Simulation summary

When substitutional N on the Se site (next to 2 Cu and 2 Ge) in orthorhombic copper germanium selenide (on 1 of 15 sublattice sites) is calculated with DFT (PBEsol) (remark: doubtful: it relaxed to a cell whose proportions differ from the given one's by over 8%), the energy of substitution is 1.18 eV. We ran r2SCAN+rVV10 on a neutral Pb-on-Se antisite (site 2 of 4) in Pb6SnSe7 (#12) (42 atoms per supercell) and found that its computed electronic gap between occupied and empty levels is 0.027 eV.